Simulation summary

compound & symmetry & case & theory & remark & result \\
\hline
B-Nb2O5 & C2/c & Ni on Nb's site & r²SCAN & this charge state isn't settled & Bader charge of the Ni atom in charge state -1 1.64 e; Bader charge of the Ni atom in charge state -2 1.56 e; Bader charge of the Ni atom in charge state -3 1.41 e \\
ZrSiO4 & I41/amd & Ni substituting for Si & r²SCAN & - & Bader charge of the Ni atom in charge state -1 1.52 e; Bader charge of the Ni atom in charge state -2 1.27 e; Bader charge of the Ni atom in charge state -3 0.90 e \\
NiF2(110) & - & top Ni atom (originally bonded to 5 F) carrying 2 H (the surface has 2 F fewer), 1.20 nm² cell & r2SCAN+rVV10 & - & q_Bader(Ni) 1.19 e; Q_Bader(ligands, total) -0.85 e; distance the Ni atom is displaced outwards -0.35 Å; shortest surface bond of the Ni atom 1.96 Å; remaining surface coordination of the Ni atom, ligands excluded 3 \\